Formula	Symmetry	Case	Method	Remark	Result
Y8CuAl3	P63mc	(10-10) surface, ending in half a plane of Y over Y	DFT (r2SCAN)	-	displacement of surface yttrium atoms away from the middle of the slab -0.36 angstrom
La<sub>2</sub>Y<sub>2</sub>Sn<sub>2</sub>O(101) slab	I4/mmm, no. 139	outermost layer a half-occupied layer of YO, subsurface La	DFT (r2SCAN)	-	displacement of surface yttrium atoms away from the middle of the slab -0.03 angstrom; displacement of surface oxygen atoms away from the middle of the slab -0.24 angstrom
rubidium orthoarsenate(010) slab	Pnma, no. 62	outermost layer Rb, subsurface O	DFT (r2SCAN)	-	displacement of surface rubidium atoms away from the middle of the slab -0.22 angstrom
La3CoInS7	P63	(10-10) surface, ending in S over S and La	DFT (r2SCAN)	-	displacement of surface sulfur atoms away from the middle of the slab -0.38 angstrom
Ca<sub>2</sub>Fe(PO<sub>4</sub>)<sub>2</sub>·4H<sub>2</sub>O(011) slab	P-1, no. 2	outermost layer CaH, subsurface 2 O	r2SCAN+U	-	displacement of surface calcium atoms away from the middle of the slab -0.48 angstrom; displacement of surface hydrogen atoms away from the middle of the slab -0.04 angstrom
potassium lanthanum ferrocyanide(10-11) slab	P-31c, no. 163	outermost layer a half-occupied layer of FeN<sub>2</sub>, subsurface K	DFT (r2SCAN)	-	displacement of surface iron atoms away from the middle of the slab -0.44 angstrom; displacement of surface nitrogen atoms away from the middle of the slab -0.91 angstrom
BaMg2Pt	Cmcm	(001) surface, ending in Mg over BaPt	DFT (r2SCAN)	-	displacement of surface magnesium atoms away from the middle of the slab -0.11 angstrom
YNi4Al8	I4/mmm	(110) surface, ending in half a plane of YNi2 over 2 Al	DFT (r2SCAN)	-	displacement of surface yttrium atoms away from the middle of the slab 0.00 angstrom; displacement of surface nickel atoms away from the middle of the slab -0.31 angstrom
Y5Si4	P21/c	(010) surface, ending in half a plane of Y over 2 Si, Si, Si, Y, 3 Y, 3 Y, Y, Si, Si, 2 Si and 2 Y	DFT (r2SCAN)	-	displacement of surface yttrium atoms away from the middle of the slab 0.05 angstrom
Rb2KBiF6	Fm-3m	(100) surface, ending in half a plane of Rb over F	DFT (r2SCAN)	-	displacement of surface rubidium atoms away from the middle of the slab -0.59 angstrom
AgBi2F12	P-1	(001) surface, ending in F over F and BiF	r2SCAN+rVV10	-	displacement of surface fluorine atoms away from the middle of the slab 0.04 angstrom
sodium strontium orthoborate(100) slab	P2<sub>1</sub>/c, no. 14	outermost layer O, subsurface O and NaSrB	DFT (r2SCAN)	-	displacement of surface oxygen atoms away from the middle of the slab -0.28 angstrom
YWN<sub>3</sub>(001) slab	C2/c, no. 15	outermost layer N, subsurface 2 N	DFT (r2SCAN)	-	displacement of surface nitrogen atoms away from the middle of the slab -0.49 angstrom
dibarium trisilicate(001) slab	P2<sub>1</sub>, no. 4	outermost layer O, subsurface Ba	DFT (r2SCAN)	-	displacement of surface oxygen atoms away from the middle of the slab -0.11 angstrom
ordered Mg<sub>0.75</sub>Cd<sub>0.25</sub>Se(100) slab	P-43m, no. 215	outermost layer a half-occupied layer of Mg, subsurface 2 Se	r2SCAN+rVV10	-	displacement of surface magnesium atoms away from the middle of the slab -1.19 angstrom
monoclinic CuNb2O6	P21/c	(011) surface, ending in O over O and O	DFT (r2SCAN)	-	displacement of surface oxygen atoms away from the middle of the slab -0.05 angstrom
MgZn2N2	P-3m1	(10-11) surface, ending in Zn over N	DFT (r2SCAN)	-	displacement of surface zinc atoms away from the middle of the slab -0.12 angstrom
EuNbO3	Imma	(011) surface, ending in half a plane of Nb over O	DFT (r2SCAN)	-	displacement of surface niobium atoms away from the middle of the slab -0.52 angstrom
BaYAgSe<sub>3</sub>(100) slab	P2<sub>1</sub>/m, no. 11	outermost layer Ag, subsurface Se	r2SCAN+rVV10	-	displacement of surface silver atoms away from the middle of the slab -0.10 angstrom
LiSr<sub>4</sub>B<sub>3</sub>N<sub>6</sub>(100) slab	Im-3m, no. 229	outermost layer a half-occupied layer of Sr, subsurface N	DFT (r2SCAN)	The ionisation energy lies outside the usual range, so it may be wrong	displacement of surface strontium atoms away from the middle of the slab -0.35 angstrom
ordered Sn<sub>0.25</sub>Ge<sub>0.75</sub>Te(102) slab	Pmmm, no. 47	outermost layer SnGe<sub>3</sub>Te<sub>4</sub>, subsurface SnGe<sub>3</sub>Te<sub>4</sub>	r2SCAN+rVV10	-	displacement of surface germanium atoms away from the middle of the slab -0.24 angstrom; displacement of surface tin atoms away from the middle of the slab -0.11 angstrom
yttrium oxytungstate(010) slab	P2<sub>1</sub>2<sub>1</sub>2<sub>1</sub>, no. 19	outermost layer Y, subsurface O	DFT (r2SCAN)	-	displacement of surface yttrium atoms away from the middle of the slab -1.35 angstrom
Cu<sub>3</sub>MgFe<sub>2</sub>O<sub>8</sub>(11-20) slab	R-3m, no. 166	outermost layer a half-occupied layer of Cu<sub>2</sub>O<sub>4</sub>, subsurface CuMgFe<sub>2</sub>O<sub>4</sub>	DFT (r2SCAN)	-	displacement of surface copper atoms away from the middle of the slab -0.58 angstrom
BaMoO3(SeO3)	P21/c	(010) surface, ending in half a plane of O over O, Mo, half a plane of O and Se	DFT (r2SCAN)	-	displacement of surface oxygen atoms away from the middle of the slab -0.21 angstrom
ordered MnGa<sub>0.25</sub>Al<sub>0.75</sub>(112) slab	Pmmm, no. 47	outermost layer Mn<sub>4</sub>GaAl<sub>3</sub>, subsurface Mn<sub>4</sub>GaAl<sub>3</sub>	DFT (r2SCAN)	-	displacement of surface aluminum atoms away from the middle of the slab 0.12 angstrom; displacement of surface manganese atoms away from the middle of the slab 0.03 angstrom; displacement of surface gallium atoms away from the middle of the slab 0.13 angstrom
niobium(IV) carbide(10-10) slab	P6<sub>3</sub>/mmc, no. 194	outermost layer 0.5 Nb (out of NbC), subsurface C (out of NbC), Nb (out of NbC), Nb<sub>0.5</sub>C (out of NbC) and NbC	DFT (r2SCAN)	-	displacement of surface niobium atoms away from the middle of the slab -0.31 angstrom
Sc<sub>3</sub>SnC(110) slab	Pm-3m, no. 221	outermost layer a half-occupied layer of Sc, subsurface ScSnC	DFT (r2SCAN)	-	displacement of surface scandium atoms away from the middle of the slab -0.28 angstrom
magnesium ferrite(130) slab	Cmcm, no. 63	outermost layer O, subsurface Mg	r2SCAN+U	-	displacement of surface oxygen atoms away from the middle of the slab 0.02 angstrom
caustic soda(11-1) slab	P2<sub>1</sub>/m, no. 11	outermost layer O, subsurface NaH	r2SCAN+rVV10	-	displacement of surface oxygen atoms away from the middle of the slab -0.04 angstrom
Ca3GeN3	R-3	(0001) surface, ending in 3 Ca over GeN3	DFT (r2SCAN)	-	displacement of surface calcium atoms away from the middle of the slab -0.19 angstrom
barium metaantimonate(10-10) slab	P-31m, no. 162	outermost layer a half-occupied layer of BaO<sub>2</sub>, subsurface Sb	DFT (r2SCAN)	-	displacement of surface oxygen atoms away from the middle of the slab 0.00 angstrom; displacement of surface barium atoms away from the middle of the slab -0.10 angstrom
Rh<sub>6</sub>Zn<sub>5</sub>Si(100) slab	Immm, no. 71	outermost layer Rh<sub>6</sub>Zn<sub>5</sub>Si, subsurface Rh<sub>6</sub>Zn<sub>5</sub>Si	DFT (r2SCAN)	-	displacement of surface rhodium atoms away from the middle of the slab -0.07 angstrom; displacement of surface zinc atoms away from the middle of the slab 0.07 angstrom; displacement of surface silicon atoms away from the middle of the slab -0.16 angstrom